First-principles data

O adsorbed on monolayer Tc on Ir/Re(0001) under +6% strain by BEEF-vdW (VASP, free layers: 2, k points: 12, layers: 4) => adsorption energy of oxygen at a coverage of 1/4 ML -3.92 eV, work function change at 1/4 ML 0.14 eV
Sb at film void site 2 (neighbors Zr ×4, Si ×5) in a-Zr$_{0.50}$Si$_{0.50}$/Si contact stack sample #2 by r²SCAN (VASP, relaxed) => E$_{seg}$ (bulk → site) -1.14 eV, electron SBH shift -0.004 eV, ΔV on dopant incorporation 19.5 Å^3
oxygen adsorbed on +1%-strained Ir(111) with a subsurface Ru layer by BEEF-vdW (Quantum ESPRESSO, free layers: 2, layers: 4) => adsorption energy of oxygen at a coverage of 1/4 ML -1.39 eV, work function change at 1/4 ML 0.15 eV
Al for Si in plane 4 (site 1, with 4 Si as neighbours) at a contact of amorphous Ti0.50Si0.50 on Si, sample 14 by r²SCAN (VASP, relaxed, k points: 4) => E$_{seg}$ (bulk → site) -0.85 eV, electron SBH shift 0.517 eV, ΔV on dopant incorporation -2.53 Å^3